compound & space group & case & theory & remark & result \\
\hline
(111)-oriented silicon in which every top surface atom carries one F atom & - & etch step (*Si)2SiF2 + Br2(g) → (*Si)SiBrF2 + *SiBr (Br2 breaking the Si-Si back bond; once the site has reacted with 1 F2), 1.15 nm² cell & RPBE//r2SCAN+rVV10 & r2SCAN+rVV10 missed its lab check on barriers; a lower path may exist; an adsorbed atom starts beneath the surface; other bonds change too & reverse barrier 1.29 eV \\
beta-Ga2O3 & C2/m & Ag on Ga's site, charge +1, spin 1/2, on the Ga site with 6 O at a mean 2.00 Å, about C1 symmetry, nucleus: Ag with 6 O at 1.98 to 2.22 Å, part of the defect, 2.15 Å from the atom with the most spin & HSE06 & - & integrated spin magnetization in the atom's Voronoi volume 0.304 electrons; s contribution to the site's PAW-sphere spin magnetisation -0.005 electrons; integrated p spin density inside the atomic PAW sphere -0.006 electrons; d-orbital spin population in the atom's PAW sphere 0.325 electrons \\
gas-phase reaction Hf(CH3O)(MeCp)2(CH3) + cyclo[OSiH2OSiH2OSiH2] → Hf(OSiH2OSiH2OSiH2CH3)(CH3O)(MeCp)2 & - & second reactant: a molecular model of a siloxane ring of three Si; surface modeled: silica & ωB97M-V//ωB97X-D3(BJ) & - & Eckart tunneling correction factor for the highest transition state at 100 °C 1; Eckart tunneling correction factor for the highest transition state at 200 °C 1; Eckart tunneling correction factor for the highest transition state at 300 °C 1; Eckart tunneling correction factor for the highest transition state at 400 °C 1 \\
interstitial H in a non-crystalline In-Mg-Zn mixed oxide (In:Mg:Zn = 3:1:2 by moles of metal) & - & mean over sites & HISS & a learned potential made the glass; leaves out levels buried in the valence band, so may be too shallow & filled Kohn-Sham defect level of H relative to the conduction band minimum (CBM) in the -1 charge state -2.49 eV \\